First-principles data

PBE0-D3(BJ)/SMD//B3LYP-D4 run on hydrolytic Si–O cleavage facilitated by aqueous F⁻ in a Si(OH)F2-OSiH3 cluster representing SiO2, explicit solvation by 3 further H2O, 1 mol dm⁻³ etchant, by an associative mechanism (remark: this method missed its lab check; the change with temperature is unreliable) finished: lg(k/s⁻¹) per bond from Eyring theory at 80 °C and c(etchant) = 1 mol/L = 4.5
optB88-vdW//r2SCAN+rVV10 run on TiN(111) with a full monolayer of O at the next-layer N lattice sites and 1/3 ML H bonded to O, full inhibitor layer of trimethoxy(propyl)silane (bound by Si(nPr)(OMe)3 + H* → SiC5H13O2* + CH4O), surface cell area 1.62 nm², 1.8 molecules nm⁻² (remark: r2SCAN+rVV10 missed its lab check on layers' densities and losses) finished: reaction energy per molecule, averaged over the layer = -1.00 eV, reaction energy of putting back the most weakly held molecule = -0.93 eV
HSE06 ΔSCF on r2SCAN geometries run on monoclinic HfO2 in P21/c, Ti on Hf's site next to interstitial O, charge 0, on the O site with 3 Hf at 2.04 to 2.14 Å, atom: O with 1 O at 1.49 Å and 2 Hf at 2.16 to 2.17 Å, part of the defect (remark: such values missed their lab check) finished: O 1s BE shift referenced to the mean over O sites in the pristine host = 1.99 eV
HSE06 on r2SCAN+rVV10 geometries run on perovskite-type SrTiO3/LaAlO3 superlattice with (110) interfaces, 3 and 1 cation planes in turn, stress-free, space group Pmma (remark: not checked against measurements) finished: calculated band gap = 3.65 eV
HSE run on monoclinic ZrO2 in P21/c, Rh at the Zr position, charge-state-specific ground-state geometry (remark: not checked against measurements) finished: (0/-1) acceptor level above the valence band = 1.81 eV, d(E_T − E_V)/dp, 0/-1 level = 7 meV/GPa, shift per unit pressure of the (0/-1) trap depth measured from the conduction band edge, E_C − E_T = -10 meV/GPa
r2SCAN-D4//ωB97X-D3(BJ) run on gas-phase ion-pair dissociation e⁻ + GaHCl2 → GaCl2⁺ + H⁻ + e⁻ (remark: not checked against measurements) finished: minimum energy thermochemically required for the reaction at 0 K = 10.76 eV
rev-vdW-DF2//r2SCAN+rVV10 run on otherwise H-terminated Si(001)-(2×1) with nonrebonded SB steps, reaction BH3(g) → BH2* + H* (dissociative adsorption) at two neighbouring atoms of a step's edge (bare Si and bare Si), 4.73 nm² surface cell (remark: r2SCAN+rVV10 missed its lab check on barriers; a barrierless path may exist; a spin crossing wasn't calculated; the saddle may be that of another motion) finished: energy barrier measured from the adsorbed state = 0.00 eV, relative energy of the transition state (zero = separated reactants) = -1.25 eV, barrier for the reverse reaction = 0.82 eV
HSE06 on r2SCAN+rVV10 geometries run on rutile TiO2/ZrO2 (100) superlattice, bilayer period of 3 + 3 cation planes, mechanically free, symmetry P2 (remark: not checked against measurements) finished: calculated band gap = 3.84 eV
DFT-LDA run on Ti:HfO2 in the antipolar Pbca phase, 6.25 cation% Ti, epitaxial constraint: polar phase (001), biaxial strain +3%, orientation of lowest energy for this phase, 1 SQS, Hf30Ti2O64 (remark: not checked against measurements) finished: total energy referenced to the monoclinic film = 92.4 meV per formula unit
scalar-relativistic Hartree-Fock run on an isolated pair of neutral Be and La atoms, lowest electronic state found, head-on collision, by centre-of-mass energy (remark: not checked against measurements) finished: minimum internuclear distance at a collision energy of 1 eV = 2.104 Å, minimum internuclear distance at a collision energy of 3 eV = 1.828 Å, minimum internuclear distance at a collision energy of 10 eV = 1.473 Å, minimum internuclear distance at a collision energy of 30 eV = 1.171 Å, minimum internuclear distance at a collision energy of 100 eV = 0.853 Å, minimum internuclear distance at a collision energy of 300 eV = 0.603 Å
PBEsol ΔSCF on r2SCAN+rVV10 geometries run on clean RuAl(110), surface Al atom (bonded to 6 Ru and 3 Al, and to Ti of the adsorbate; level with the adsorbate-free surface's top heavy atom) beside intact adsorbed Ti(NMe2)4, θ = 1.00 nm⁻² (remark: its lab check passed, but had no case like this; its calibration, in a metal, may not carry over) finished: E_B(Al 2p3/2) (E_F = 0, calibrated to one experimental line) = 72.01 eV
binary-encounter-Bethe (BEB) theory on Hartree-Fock orbitals with an ωB97M-V threshold run on gaseous Si(iPr)3, name: triisopropylsilicon (remark: not checked against measurements) finished: total ionization cross section at an incident electron energy of 8 eV = 0.300 Å², total ionization cross section at an incident electron energy of 10 eV = 0.746 Å², total ionization cross section at an incident electron energy of 12 eV = 1.49 Å², total ionization cross section at an incident electron energy of 15 eV = 3.68 Å², total ionization cross section at an incident electron energy of 20 eV = 9.84 Å², total ionization cross section at an incident electron energy of 30 eV = 18.9 Å²
rev-vdW-DF2 on r2SCAN+rVV10 geometries run on one W atom on free-standing pristine monolayer 1H-WSe2, at 4% biaxial tension (remark: the same calculation in r2SCAN+rVV10 missed its lab check) finished: E_ads at the most favorable site, referenced to the isolated atom, positive for binding = 5.39 eV
LC-ωPBE-D3(BJ)/SMD//B3LYP-D4 run on Si(OH)3-NHSiF3 + HF reaction in water (Si–N bond breaking, silicon nitride cluster model), explicit solvation by 3 further H2O, 1 mol dm⁻³ etchant, by an associative mechanism (remark: this method missed its lab check) finished: Gibbs free energy of the reactant complex relative to the separated reactants at 25 °C = 18.3 kJ/mol, first transition-state Gibbs energy referenced to infinitely separated reactants (silicon–fluorine bond formation and 2 hydrogen transfers, 25 °C) = 59.4 kJ/mol, Gibbs free energy of the first intermediate (adduct) relative to the separated reactants at 25 °C = 21.8 kJ/mol, TS2 free energy referenced to the free reactants (H-transfer step, T = 25 °C) = 44.5 kJ/mol, ΔG of the second intermediate vs. separated reactants (adduct, 25 °C) = 15.5 kJ/mol, Gibbs energy ΔG of the post-reactive complex relative to the reactants at infinite separation (25 °C) = -22.8 kJ/mol
PBE0-D3(BJ) run on gaseous GaF2Cl finished: Ga-F bond length (central atom to ligand) = 1.720 Å, Ga-Cl bond length (central atom to ligand) = 2.085 Å, IAO atomic charge at the Ga centre = 1.35 e, net atomic charge of the central gallium atom by Bader partitioning = 1.92 e
GGA-PBEsol run on hydroxylated β-Ga2O3(010) slab carrying 5.8 bridging and 5.8 terminal OH groups per square nanometer, band of the O-H stretch of hydrogen-bonded OH bonded to two Ga (the 4th highest in wavenumber of 4 such; 2 modes per cell), cell area 1.4 nm² finished: mean length of the bonds involved in the stretch = 1.060 Å
transition-state theory with Eckart tunneling on PBE0-D3(BJ)//ωB97X-D3(BJ) run on gas-phase ligand-exchange reaction MoO2F2 + AlH3 → MoH(O)2F + AlH2F (remark: not checked against measurements; in ωB97M-V at 300 °C it's limited by collisions, so only an upper bound; overstated, as the saddle lies below the reactants; the pair may be trapped as a complex; a second search found a slower path, over a saddle) finished: log10(k_∞/cm³ molecule⁻¹ s⁻¹) at 100 °C = -9.4, log10(k_∞/cm³ molecule⁻¹ s⁻¹) at 200 °C = -9.3, log10(k_∞/cm³ molecule⁻¹ s⁻¹) at 300 °C = -9.3, log10(k_∞/cm³ molecule⁻¹ s⁻¹) at 400 °C = -9.2
r2SCAN+rVV10 run on (100)-(2×1) Si0.5Ge0.5 with one F on each dimer atom, etch step F2(g) → F (on a further Ge) + F (on its neighbour Si and the site's own Ge), with the surface's Si-Ge (the named bond) parted (the first reaction of F2 near the Ge-Si back bond of (*Si)2(*SiF)GeF), at a site where one Si atom starts bonded to Si at 2.35, Ge at 2.39, Ge at 2.40, Ge at 2.40 Å, 1.22 nm² cell (remark: one random arrangement of the alloy) finished: zero-point correction to the activation barrier from the adsorbed state = -0.02 eV, difference in zero-point vibrational energy between the transition state and the separated reactants = 0.00 eV, ΔZPE of adsorption before reaction = 0.02 eV, change in zero-point energy from the separated reactants to the product = 0.04 eV
RPBE//r2SCAN+rVV10 run on clean GaN(000-1)-2×2 with Ga adatoms, neutral B atom on Ga's site, 1.05 nm² cell (remark: r2SCAN+rVV10 missed its lab check) finished: segregation energy from the sixth atomic layer to an adatom's place (negative if favourable) = -0.37 eV, ΔE_seg(L6→L2), negative for favourable segregation = -0.71 eV, E_seg(6→4), negative = favourable = -0.23 eV
r2SCAN+rVV10 run on wz-AlN with a cation-site In concentration of 33.3%, (0001) film, 0% epitaxial strain, one Al32In16N48 SQS supercell finished: mean Z* of Al normal to the c axis = 2.58 e, Z*_33(Al), mean, with axis 3 along c = 2.70 e, mean Z* of In normal to the c axis = 2.70 e, Z*_33(In), mean, with axis 3 along c = 2.89 e, mean Z* of N normal to the c axis = -2.62 e, Z*_33(N), mean, with axis 3 along c = -2.77 e
RPBE ΔSCF on r2SCAN+rVV10 geometries run on bare Co(0001) slab, surface Co atom (bonded to H and 9 Co; level with the adsorbate-free surface's top heavy atom; one of 2 alike) beside reacted MeSH (split into CH3S (on Co) and H (on Co)), θ = 1.19 nm⁻² (remark: its lab check passed, but had no case like this; its calibration, in a metal, may not carry over; other products may be lower; about the mean of a spin-split line) finished: E_B(Co 2p3/2) (E_F = 0, calibrated to one experimental line) = 778.16 eV
LDA on r2SCAN+rVV10 geometries run on a shorted capacitor of wurtzite Al0.67Sc0.33N (0001) between Ta-ended TaC(111) electrodes, 8 cation planes thick, ordered alloy with zigzag chains of the rarer cation, rock-salt TaC strained to fit the film, abrupt single-domain model (remark: not checked against measurements; carriers spilled into the film in r2SCAN+rVV10, so barriers and fields reflect a pinned band edge, not the interface) finished: out-of-plane electric field E_z inside the film (negative if antiparallel to P) = -6.3 MV/cm
HSE run on OsNb2B2 in P4/mnc, relaxed using the r2SCAN functional finished: Sharvin conductance per unit area through the (001) plane = 0.375 ×10¹⁵ S/m², Sharvin conductance per unit area through the (100) plane = 0.367 ×10¹⁵ S/m², Sharvin conductance per unit area through the (110) plane = 0.365 ×10¹⁵ S/m², Sharvin conductance per unit area through the (101) plane = 0.385 ×10¹⁵ S/m², Sharvin conductance per unit area through the (111) plane = 0.380 ×10¹⁵ S/m²
harmonic transition-state theory on RPBE//rev-vdW-DF2 run on reaction AlH2(iPr-amd)* → AlH2* + iPr-amd* on Al/Co-terminated CoAl(110), iPr-amd: N,N'-diisopropylacetamidinate (remark: only an estimate, as no saddle converged; further bonds break past the saddle) finished: lg(k_fwd/s⁻¹) at 200 °C = -24.8, lg(k_fwd/s⁻¹) at 300 °C = -18.2, lg(k_fwd/s⁻¹) at 400 °C = -13.5, log10(k_rev/s⁻¹) at 300 °C, per site at unit coverages = 3.3, log10 of the reactive sticking coefficient at 300 °C = -14.8
r2SCAN on r2SCAN+rVV10 geometries run on amorphous InGaZnO4 with 6.9 OH groups/nm², Zr atom (in Cl2HOZr; bonded to O and 2 Cl, and to 2 O of the surface) of the adsorbed product of the step O-ZrCl3* + H2O → O-ZrCl2(OH)* + HCl (earlier: ZrCl4 binds at O-H and loses Cl as HCl), θ = 0.86 nm⁻² (remark: one small patch, and a learned potential made the glass; the surface is metastable, as it has a lower form; the product may have lower forms) finished: ground-state partial charge on Zr from Bader analysis = 2.52 e, Bader charge on core-ionised Zr, counting the hole's positive charge = 2.51 e, change in adsorbate Bader electron population from the ground state to the core-hole state (overestimates electron transfer) = 0.50
ωB97X-D3(BJ) run on gaseous YCl2(OEt)⁺, doublet, cation of: dichloro(ethoxo)yttrium finished: net Hirshfeld charge on the Y atom = 1.05 e, Hirshfeld charge per Cl atom = -0.21 e, Hirshfeld partial charge of the ethoxo group = 0.36 e, Hirshfeld spin population ρ_spin(Y) = 0.01, Hirshfeld spin density on each chlorine atom = 0.01, spin population on the ethoxido ligand from Hirshfeld analysis = 0.96
r2SCAN+rVV10 run on bare NiSi(010), in the setting Pnma, whose b is the shortest axis, surface Si atom (bonded to 4 Ni, and to N of the adsorbate; 0.1 Å above the adsorbate-free surface's top heavy atom) beside adsorbed atomic N, coverage 0.89 per nm² (remark: the thin slab distorts; the surface is metastable, as it has a lower form) finished: smallest bond length d(Si–Ni) = 2.28 Å, largest bond length d(Si–Ni) = 2.58 Å, surface–adsorbate Si–N bond length = 1.73 Å
RPBE//rev-vdW-DF2 run on reaction Al(C2H5)3* → Al(C2H5)2* + C2H5* on Al/Ni-terminated NiAl(110) precovered with 3.2 C2H5 per nm², surface cell area 0.94 nm² (remark: the saddle has no imaginary mode on a rigid slab; the reactant is unbound in this method, so this means little) finished: energy barrier for the surface reaction from the adsorbed initial state = 0.17 eV
RPBE//r2SCAN+rVV10 run on (101) surface of α-cristobalite SiO2 with a single-silanol density of 4.9 nm⁻², etch step (*O)2(*S)SiF + HF(g) → (*O)2SiF2 + *SH (HF breaking the Si-S back bond; S in place of one of the site's O neighbours), 1.63 nm² surface cell (remark: not checked against measurements) finished: reactant adsorption energy (negative if bound) = -0.43 eV, E_rxn (product minus isolated reactants) = 0.61 eV
RPBE//rev-vdW-DF2 run on the reaction HF* → F* + H* on Rh(111) precovered with 13.9 F per nm², 1.01 nm² cell finished: E_a,app (from the gas-phase reactant) = 3.27 eV, change in transition-state energy from the clean surface, with both energies relative to the gas = 2.50 eV
r²SCAN run on Σ31 (651)[-111] symmetric tilt grain boundary in fcc Ir (remark: this method missed its lab check) finished: grain boundary energy per unit area = 1.796 J/m², excess volume divided by interface area, δV = 0.33 Å
ωB97M(2)//PBE0-D3(BJ) run on gas-phase reaction BiH2(OEt) → BiH3 + MeCHO (remark: not checked against measurements) finished: molar enthalpy of reaction, Δ_rH_m, at 298 K = 59.5 kJ/mol